Simulation summary

When Ca2Au6In (space group Fm-3m) is calculated with vdW-DF3-opt2, the computed band-gap energy is 0.0 eV.

When In$_3$Al$_3$N$_4$As$_2$ (space group P3m1) is calculated with MVS, the computed band-gap energy is 0.0 eV.

When Ti2BN (space group Cmcm) is calculated with r2SCAN-L, the computed band-gap energy is 0.0 eV.

We ran HSE06+D3 on Ga4Te2SeS (space group Pm) (+2% uniaxial strain along [010], other dimensions held) and found that its computed band-gap energy is 1.0 eV.

We ran PBEsol+SOC on SnFe$_3$ (space group Pm$\bar{3}$m) and found that its computed band-gap energy is 0.0 eV.

We ran TASK on Li$_2$CdSiS$_2$Se$_2$ (space group Cc) and found that its computed band-gap energy is 3.4 eV.

We ran LDA on Fe$_3$SiTe$_2$ (space group P6$_3$/mmc) and found that its computed band-gap energy is 0.0 eV.

When La$_4$PtO$_8$ (space group Cmmm) is calculated with PBE0, the computed band-gap energy is 4.1 eV.